First-principles data

Q: What does r²SCAN+rVV10 give for a surface Si atom (bonded to 3 Ge, and to O of the adsorbate; 0.6 Å below the adsorbate-free surface's top heavy atom) beside intact adsorbed CO2 on clean Si0.5Ge0.5(100)-p(2×2) with buckled dimers (adsorption density 0.82 nm⁻²) (remark: one random arrangement of the alloy)?
A: The d_Si-Ge is 2.38 Å and the bond length between surface Si and adsorbate O is 1.73 Å.